| compound | space group | method | result |
|---|---|---|---|
| tantala (Ta₂O₅) | Cmcm, no. 63 | DFT-r2SCAN | field gradient Vzz (Ta) -9.30 ×10²¹ V/m²; field gradient's asymmetry (Ta) 0.46; quadrupole coupling size (Ta) 713 MHz; highest NQR line (Ta) 149 MHz |
| ordered K₀.₂Na₀.₈H | C2/m, no. 12 | DFT-r2SCAN | electron mass (along b) 0.38 m_e; electron mass (at 13° from [101]) 0.63 m_e; electron mass (at 5° from [10−1]) 1.2 m_e |
| Sn₂CoBa₃O₉ | P3̄m1, no. 164 | r2SCAN+U | electron density of states mass 6.2 m_e; effective density of conduction states at 300 K 3.9e+20 per cm³; distance to the next conduction band of its spin 0.02 eV; hole mass 2.1 m_e; hole density of states mass 3.5 m_e; effective density of valence states at 300 K 1.7e+20 per cm³ |
| NiPt₂O₆As | C2/c, no. 15 | r2SCAN+U | plasma frequency 0.54 eV; rms Fermi velocity 1.22 ×10⁵ m/s; resistivity times mean free path 219 ×10⁻¹⁶ Ω m²; lowest plasma frequency 0.43 eV; highest plasma frequency 0.68 eV; resistivity times mean free path along best axis 147 ×10⁻¹⁶ Ω m² |